Q: What does r²SCAN give for LaYAuZn (P4mm)?
A: The compression modulus is 68 GPa.